Calculated properties

formula  theory  remark  energy difference between substitutional Mo and the most stable state of Mo there [eV]  relative stability of the Mo_Rh–V_Rh pair (energy above the most stable Mo state there) [eV]
molybdenum volume diffusion in crystalline fcc rhodium  r²SCAN  this method missed its lab check  0.00  1.73